Computed values

pyrite-type ZnS<sub>2</sub>, (100) slab by r2SCAN → surface energy 0.31 J/m²
La<sub>2</sub>NiN<sub>2</sub> in I4/mmm, tetragonal by r2SCAN → bulk modulus 118 GPa